DFT (r2SCAN) gives Zr2SiGeO8 (I-4m2) (+1% biaxial strain in the (110) plane) a strain energy per atom of 2.198 meV/atom and a mean biaxial stress (tension positive) of 3.077 GPa.
PBEsol+D3(BJ) predicts that wurtzite InSb (P63mc) (+4.5% shear strain between [0001] and [1-100]) has a strain energy per atom of 3.288 meV/atom and a shear component of the stress tensor of 0.712 GPa.
DFT-PBEsol gives tetragonal MgGa2SiN4 (I-42m, No. 121) (+3% isotropic strain within the (001) plane) a strain energy per atom of 12.14 meV/atom and a mean biaxial stress (tension positive) of 5.791 GPa.
DFT (r2SCAN) predicts that rhombohedral CdZn3O4 (R3m, No. 160) (-1.6% isotropic strain within the (11-20) plane) has a strain energy per atom of 3.823 meV/atom and a mean biaxial stress (tension positive) of -2.909 GPa.
PET-OMat-S (machine-learned potential) gives WRh (Pmma) (-1.2% biaxial strain in the (010) plane) a strain energy per atom of 7.395 meV/atom and a mean biaxial stress (tension positive) of -6.657 GPa.
r2SCAN+D3(BJ) predicts that MgZn3S2Se2 (R3m) (+1% uniaxial strain along [0001], other dimensions held) has a strain energy per atom of 0.860 meV/atom and a stress along the uniaxial loading direction (positive for tension) of 1.270 GPa.
r2SCAN+D3(BJ) gives monoclinic ZrTe2S6 (C2/m, No. 12) (under biaxial strain of -3% in the (001) plane, other dimensions fixed) a strain energy per atom of 12.57 meV/atom and a mean biaxial stress (tension positive) of -2.994 GPa.
SevenNet-l3i5 (machine-learned potential) predicts that tetragonal BaCuAlSi2 (I-4m2, No. 119) (ε_[001] = +0.8%, uniaxial) has a strain energy per atom of 0.237 meV/atom and a stress along the uniaxial loading direction (positive for tension) of 0.468 GPa.
DFT-PBEsol gives tetragonal Cs2MgH4 (I4/mmm, No. 139) (under biaxial strain of +2.4% in the (100) plane, other dimensions fixed) a strain energy per atom of 2.504 meV/atom and a mean biaxial stress (tension positive) of 0.827 GPa.
r2SCAN+SOC predicts that trigonal CsYSnCl6 (P312, No. 149) (-2.25% isotropic strain within the (0001) plane) has a strain energy per atom of 3.028 meV/atom and a mean biaxial stress (tension positive) of -0.563 GPa.
BLYP predicts that monoclinic Sc2AlGaN4 (C2/m, No. 12) (+1.2% isotropic strain within the (001) plane) has a strain energy per atom of 2.291 meV/atom and a mean biaxial stress (tension positive) of 2.683 GPa.
DFT-PBEsol gives rhombohedral In4GaAs3Sb2 (R3m, No. 160) (+1% isotropic strain within the (11-20) plane) a strain energy per atom of 1.648 meV/atom and a mean biaxial stress (tension positive) of 0.885 GPa.